formula	case	method	remark	In 3d XPS binding energy shift vs. the mean over In atoms in the defect-free film [eV]
amorphous InGaZnO₄	In atom (with a share of the trapped electrons; neighbours O at 2.21 and 2.41 Å; nearest metal Zn at 3.42 Å; 3.1 Å from the defect) at interstitial H (charge -1; as a hydroxyl; nearest metals Ga at 2.4 Å, In at 2.5 Å, In at 2.7 Å, In at 2.9 Å and In at 3.1 Å)	HSE06 ΔSCF on r2SCAN geometries	not checked against measurements; a learned potential made the glass; metals trap two of the electrons, and in HSE06 such forms are almost never as stable as charge +1; includes a lasting rearrangement of the glass; without the cell's charged background, about 0.2 eV higher per unit of positive charge	-0.34